crystal, case, method, remark, result
clean TiN (100) facet, "dicarbonyl(cyclopentadienyl)(ethyl)ruthenium adsorbed on a full inhibitor layer of butanethiol (bound by BuSH → C4H9S* + ½ H2; 5.6 per nm²), 1.78 nm² cell, gas at 10 Pa", transition-state theory on optB88-vdW//r2SCAN+rVV10, not checked against measurements; its electronic state is in doubt; the reference layer relaxed to a lower form; with estimated vibrations, "base-10 logarithm of the equilibrium fractional coverage of the intact adsorbate at 250 °C, without reactions -10.0"
a-HfO2 slab with 6.7 surface OH per nm², "tris(cyclopentadienyl)lanthanum adsorbed on a full inhibitor layer of (dimethylamino)trimethylsilane (bound by SiMe3(NMe2) + H* → SiC3H9* + C2H7N; 2.5 per nm²), 1.19 nm² cell, gas at 10 Pa", transition-state theory on HSE06-D3(BJ)//r2SCAN+rVV10, not checked against measurements; one patch of a glass that a learned potential made; with estimated vibrations, "base-10 logarithm of the equilibrium fractional coverage of the intact adsorbate at 250 °C, without reactions -2.6"
(101)-oriented α-cristobalite SiO2 with single ≡Si–OH groups at a surface concentration of 4.9 nm⁻², "tetrakis(ethylmethylamido)hafnium adsorbed, 1.63 nm² cell, gas at 10 Pa", transition-state theory on rev-vdW-DF2//r2SCAN+rVV10, not checked against measurements, "base-10 logarithm of the equilibrium fractional coverage of the intact adsorbate at 250 °C, without reactions -6.6"
bare Ru(0001), "tetrakis(dimethylamido)hafnium adsorbed on a full inhibitor layer of butyl(dimethylamino)dimethylsilane (bound by SiMe2(nBu)(NMe2) → SiC8H20N* + ½ H2; 1.9 per nm²), less one molecule per cell,, 1.57 nm² cell, gas at 10 Pa", transition-state theory on rev-vdW-DF2//r2SCAN+rVV10, "not checked against measurements; the inhibitors move aside, over an unknown barrier; with estimated vibrations", "base-10 logarithm of the equilibrium fractional coverage of the intact adsorbate at 250 °C, without reactions -1.7"
clean (110) surface of tungsten, "MoF6 adsorbed on a full inhibitor layer of aniline (bound by aniline → C6H6N* + ½ H2; 2.7 per nm²), less one molecule per cell,, 1.48 nm² cell, gas at 10 Pa", transition-state theory on r2SCAN+rVV10, not checked against measurements; with estimated vibrations, "base-10 logarithm of the equilibrium fractional coverage of the intact adsorbate at 400 °C, without reactions 0.0"
bare Cu(111), "(cyclopentadienyl)tris(dimethylamido)hafnium adsorbed on a full inhibitor layer of thiophene (bound by thiophene → C4H3S* + ½ H2; 4.7 per nm²), 1.48 nm² cell, gas at 10 Pa", transition-state theory on r2SCAN+rVV10, not checked against measurements; with estimated vibrations, "base-10 logarithm of the equilibrium fractional coverage of the intact adsorbate at 250 °C, without reactions -9.4"